DFT results

[HSE06] monoclinic ZrO2, Zn_Zr, charge -1, spin 1/2, about C1 symmetry, nucleus: Zr with 7 O at 2.02 to 2.33 Å, 4.67 Å from the atom with the most spin (remark: this charge is never the stable one): quadrupole interaction constant eQV_zz/h for zirconium-91 = -24.3 MHz, η = 0.19, atomic spin population (Voronoi partitioning) = 0.002 electrons, atomic s spin population ρs (PAW sphere) = 0.001 electrons, PAW-sphere p spin population of the atom = 0.001 electrons, d-orbital spin population in the atom's PAW sphere = 0.001 electrons